Compound  Symmetry  System  Method  Remark  Result
monoclinic HfO₂  -  point defect Pb(Hf), global-minimum configuration found for each charge state  DFT-HSE06  not checked against measurements  relaxation volume for q = -2, E_F at the VBM 16.8 Å^3; defect relaxation volume in charge state -2 at E_F = E_CBM 16.7 Å^3; rate of change of the formation energy with equibiaxial tensile strain in (001), charge -2, Fermi level at the top of the valence band -350 meV/%; first derivative of the defect formation energy with respect to tensile strain, [100] uniaxial stress, q = -2, Fermi level pinned at the top of the valence band -172 meV/%
GaInO₄Zn  P2/m, No. 10  vanadium at the gallium position, chemically ordered cations, lowest-energy relaxed structure in each charge state  DFT-r2SCAN  not checked against measurements  relaxation volume for q = +2, E_F at the VBM 6.3 Å^3; defect relaxation volume in charge state +2 at E_F = E_CBM 12.6 Å^3; rate of change of the formation energy with equibiaxial tensile strain in (001), charge +2, Fermi level at the top of the valence band 115 meV/%; first derivative of the defect formation energy with respect to tensile strain, [100] uniaxial stress, q = +2, Fermi level pinned at the top of the valence band 16 meV/%
Au  Fm3̄m, No. 225  point defect Clᵢ  DFT-r2SCAN  -  relaxation volume in a 216-site supercell 36.5 Å^3; shortest defect–Au distance 2.40 Å; net atomic charge of the Cl defect atom from Bader analysis -0.37 e
HfSiO4  I41/amd  B on Si's site, in its lowest form at each charge  HSEsol  not checked against measurements  relaxation volume for q = -1, E_F at the VBM -6.4 Å^3; defect relaxation volume in charge state -1 at E_F = E_CBM -10.0 Å^3; rate of change of the formation energy with equibiaxial tensile strain in (001), charge -1, Fermi level at the top of the valence band 91 meV/%; first derivative of the defect formation energy with respect to tensile strain, [100] uniaxial stress, q = -1, Fermi level pinned at the top of the valence band 43 meV/%
bixbyite In₂O₃  -  nearest-neighbor N(O)–Hᵢ pair, global-minimum configuration found for each charge state  DD-r2SCAN  not checked against measurements  relaxation volume in charge state 0 3.4 Å^3; (dE_f/dε_∥)_min over orientations, (001) biaxial strain, tension positive, q = 0 -54 meV/%; max. slope of formation energy vs. (001) biaxial tensile strain across orientational variants of the defect, charge 0 -19 meV/%; strain sensitivity of the defect formation energy under [110] uniaxial tensile stress, signed minimum over orientations (q = 0) -20 meV/%; dE_f/dε for uniaxial stress ∥ [110] (ε > 0 in tension, q = 0, max. over orientations) -1 meV/%
anatase TiO2  I41/amd  Cr on Ti's site, in its lowest form at each charge  DFT-HSE06  not checked against measurements  relaxation volume for q = +1, E_F at the VBM -0.9 Å^3; defect relaxation volume in charge state +1 at E_F = E_CBM -1.1 Å^3
C  Fd-3m  vanadium (V, which isn't a vacancy) on C's site, in its lowest form at each charge  DFT-HSE06  -  relaxation volume for q = -1, E_F at the VBM 11.3 Å^3; defect relaxation volume in charge state -1 at E_F = E_CBM 10.4 Å^3; rate of change of the formation energy with equibiaxial tensile strain in (001), charge -1, Fermi level at the top of the valence band -583 meV/%; first derivative of the defect formation energy with respect to tensile strain, [110] uniaxial stress, q = -1, Fermi level pinned at the top of the valence band -289 meV/%
zinc-blende GeSi  F4̄3m, No. 216  point defect Brᵢ, alloy with ordered site occupancies, in the most stable geometry found along its diffusion pathway  DFT-HSE06  a rival form or path lies close; not checked against measurements  relaxation volume for q = -1, E_F at the VBM 23.5 Å^3; defect relaxation volume in charge state -1 at E_F = E_CBM 26.3 Å^3
theta-NTa  P6̄m2, No. 187  nearest-neighbor Ti(Ta)–Va(Ta) pair, at the global minimum of its migration energy profile  RPBE  not checked against measurements  trace of the relaxation volume tensor -5.3 Å^3; solute local moment 0.0 μ_B; defect-induced change in total magnetic moment 0.0 μ_B
c-BN  -  point defect Fe(B), global-minimum configuration found for each charge state  DD-r2SCAN  not checked against measurements  relaxation volume for q = -1, E_F at the VBM 10.9 Å^3; defect relaxation volume in charge state -1 at E_F = E_CBM 10.2 Å^3; rate of change of the formation energy with equibiaxial tensile strain in (001), charge -1, Fermi level at the top of the valence band -436 meV/%; first derivative of the defect formation energy with respect to tensile strain, [110] uniaxial stress, q = -1, Fermi level pinned at the top of the valence band -220 meV/%
Al₂Cu  I4/mcm, No. 140  chlorine diffusing interstitially, at the energy maximum along the 3D migration pathway, 2 Al and 2 Cu around Cl, host Al pushed off regular sites  DFT-r2SCAN  rough, from a coarse k-mesh  trace of the relaxation volume tensor 29.8 Å^3
beta-N₄Si₃  -  point defect Nb(Si), global-minimum configuration found for each charge state  DFT-r2SCAN  not checked against measurements  relaxation volume in charge state 0 10.8 Å^3
4H-SiC  P63mc  interstitial C next to interstitial O, in its lowest form at each charge  DFT-r2SCAN  not checked against measurements  relaxation volume for q = +2, E_F at the VBM 18.4 Å^3; defect relaxation volume in charge state +2 at E_F = E_CBM 19.1 Å^3; rate of change of the formation energy with equibiaxial tensile strain in (001), charge +2, Fermi level at the top of the valence band -327 meV/%; strain derivative of the defect formation energy for uniaxial stress along [100] (tensile strain positive), charge state +2, E_F at the VBM, minimum over defect orientations -172 meV/%; max. dE_f/dε over orientations (uniaxial stress ∥ [100], tensile ε > 0, q = +2, E_F = E_VBM) -50 meV/%
delta-NTi  -  point defect Zr(Ti)  DFT-PBEsol  not checked against measurements  trace of the relaxation volume tensor 5.6 Å^3; slope of the defect formation energy versus biaxial strain in the (001) plane (tensile positive) -169 meV/%; ∂E_form/∂ε for [100] uniaxial loading with free lateral relaxation, tensile strain positive -70 meV/%
zinc-blende GaP  F-43m  interstitial H next to interstitial H, in its lowest form at each charge  DFT-HSE06  not checked against measurements  relaxation volume in charge state 0 5.7 Å^3; (dE_f/dε_∥)_min over orientations, (001) biaxial strain, tension positive, q = 0 -45 meV/%; max. slope of formation energy vs. (001) biaxial tensile strain across orientational variants of the defect, charge 0 -31 meV/%; strain sensitivity of the defect formation energy under [110] uniaxial tensile stress, signed minimum over orientations (q = 0) -22 meV/%; dE_f/dε for uniaxial stress ∥ [110] (ε > 0 in tension, q = 0, max. over orientations) -15 meV/%
SiTa₂  I4/mcm, No. 140  point defect Clᵢ  DFT-r2SCAN  -  relaxation volume in a 192-site supercell 21.3 Å^3; shortest defect–Ta distance 2.23 Å; net atomic charge of the Cl defect atom from Bader analysis -1.04 e
Mo  Im3̄m, No. 229  point defect Ca(Mo)  DFT-r2SCAN  -  relaxation volume in a 216-site supercell 6.1 Å^3; shortest defect–Mo distance 2.81 Å; net atomic charge of the Ca defect atom from Bader analysis 1.05 e
β-Ga₂O₃  -  nearest-neighbor Li(Ga)–Li(Ga) pair, global-minimum configuration found for each charge state  DFT-HSE06  not checked against measurements  relaxation volume in charge state 0 7.6 Å^3; rate of change of formation energy with (001) in-plane biaxial tensile strain at charge 0 -283 meV/%; strain derivative of the defect formation energy under uniaxial tension along [100], charge state 0 -202 meV/%
diamond cubic Si  Fd3̄m, No. 227  nearest-neighbor N(Si)–Fᵢ pair, global-minimum configuration found for each charge state  DD-r2SCAN  -  relaxation volume in charge state 0 -9.6 Å^3; (dE_f/dε_∥)_min over orientations, (001) biaxial strain, tension positive, q = 0 62 meV/%; max. slope of formation energy vs. (001) biaxial tensile strain across orientational variants of the defect, charge 0 102 meV/%; strain sensitivity of the defect formation energy under [110] uniaxial tensile stress, signed minimum over orientations (q = 0) -87 meV/%; dE_f/dε for uniaxial stress ∥ [110] (ε > 0 in tension, q = 0, max. over orientations) 145 meV/%
wurtzite AlN  P63mc  interstitial N, in its lowest form at each charge  DD-r2SCAN  not checked against measurements  relaxation volume for q = -1, E_F at the VBM 10.0 Å^3; defect relaxation volume in charge state -1 at E_F = E_CBM 3.0 Å^3; rate of change of the formation energy with equibiaxial tensile strain in (001), charge -1, Fermi level at the top of the valence band -341 meV/%; strain derivative of the defect formation energy for uniaxial stress along [100] (tensile strain positive), charge state -1, E_F at the VBM, minimum over defect orientations -156 meV/%; max. dE_f/dε over orientations (uniaxial stress ∥ [100], tensile ε > 0, q = -1, E_F = E_VBM) -51 meV/%
A-type La₂O₃  -  nearest-neighbor Hᵢ–Oᵢ pair, global-minimum configuration found for each charge state  DD-r2SCAN  not checked against measurements  relaxation volume for q = +1, E_F at the VBM 20.1 Å^3; defect relaxation volume in charge state +1 at E_F = E_CBM 20.6 Å^3; rate of change of the formation energy with equibiaxial tensile strain in (001), charge +1, Fermi level at the top of the valence band -156 meV/%; strain derivative of the defect formation energy for uniaxial stress along [100] (tensile strain positive), charge state +1, E_F at the VBM, minimum over defect orientations -49 meV/%; max. dE_f/dε over orientations (uniaxial stress ∥ [100], tensile ε > 0, q = +1, E_F = E_VBM) 4 meV/%
MgO  Fm3̄m, No. 225  nearest-neighbor F(O)–Na(Mg) pair, global-minimum configuration found for each charge state  DFT-HSE06  not checked against measurements  relaxation volume in charge state 0 5.6 Å^3; (dE_f/dε_∥)_min over orientations, (001) biaxial strain, tension positive, q = 0 -106 meV/%; max. slope of formation energy vs. (001) biaxial tensile strain across orientational variants of the defect, charge 0 -67 meV/%; strain sensitivity of the defect formation energy under [110] uniaxial tensile stress, signed minimum over orientations (q = 0) -51 meV/%; dE_f/dε for uniaxial stress ∥ [110] (ε > 0 in tension, q = 0, max. over orientations) -32 meV/%
alpha-Al₂O₃  R3̄c, No. 167  point defect Mn(Al), global-minimum configuration found for each charge state  DD-r2SCAN  not checked against measurements  relaxation volume in charge state 0 4.0 Å^3
Rh  Fm3̄m, No. 225  nearest-neighbor Cu(Rh)–Va(Rh) pair, at the global minimum of its migration energy profile  DFT-PBEsol  a rival form or path lies close; this method missed its lab check  trace of the relaxation volume tensor -6.0 Å^3
RuTi  Pm3̄m, No. 221  point defect Hᵢ, most stable position, H coordination: 2 Ru + 2 Ti  DFT-r2SCAN  rough, from a coarse k-mesh  trace of the relaxation volume tensor 3.8 Å^3
wurtzite GaN  -  point defect Au(Ga), global-minimum configuration found for each charge state  DFT-r2SCAN  not checked against measurements  relaxation volume in charge state 0 7.9 Å^3; rate of change of formation energy with (001) in-plane biaxial tensile strain at charge 0 -178 meV/%; strain sensitivity of the defect formation energy under [100] uniaxial tensile stress, signed minimum over orientations (q = 0) -110 meV/%; dE_f/dε for uniaxial stress ∥ [100] (ε > 0 in tension, q = 0, max. over orientations) -35 meV/%
AlNb₃  Pm3̄n, No. 223  point defect Oᵢ  DFT-r2SCAN  the lattice has imaginary phonons in one or more functionals; may depend on the cell's size  relaxation volume in a 216-site supercell 9.0 Å^3; shortest defect–Al distance 1.81 Å; net atomic charge of the O defect atom from Bader analysis -1.52 e
monoclinic O₂Zr  P2₁/c, No. 14  nearest-neighbor Ge(Zr)–Fᵢ pair, global-minimum configuration found for each charge state  DD-r2SCAN  not checked against measurements  relaxation volume for q = -1, E_F at the VBM -2.6 Å^3; defect relaxation volume in charge state -1 at E_F = E_CBM -2.9 Å^3; rate of change of the formation energy with equibiaxial tensile strain in (001), charge -1, Fermi level at the top of the valence band 178 meV/%; first derivative of the defect formation energy with respect to tensile strain, [100] uniaxial stress, q = -1, Fermi level pinned at the top of the valence band 90 meV/%
Ta  Im-3m  W on Ta's site  RPBE  the same calculation in PBEsol missed its lab check  trace of the relaxation volume tensor -2.7 Å^3; slope of the defect formation energy versus biaxial strain in the (110) plane (tensile positive) 31 meV/%; ∂E_form/∂ε for [100] uniaxial loading with free lateral relaxation, tensile strain positive 8 meV/%
tetragonal rutile O₂Sn  -  nearest-neighbor Al(Sn)–F(O) pair, global-minimum configuration found for each charge state  DFT-HSE06  not checked against measurements  relaxation volume for q = +1, E_F at the VBM -5.9 Å^3; defect relaxation volume in charge state +1 at E_F = E_CBM 2.9 Å^3
GaSb  F-43m  Sc on Ga's site at the antiphase boundary on (110), charge 0  r2SCAN (VASP)  -  relaxation volume far from the fault 15.3 Å^3
NiSi₂  Fm3̄m, No. 225  point defect Cᵢ  DFT-r2SCAN  the real crystal may never be dilute in its defects  relaxation volume in a 192-site supercell 11.2 Å^3; shortest defect–Si distance 1.78 Å; net atomic charge of the C defect atom from Bader analysis -2.50 e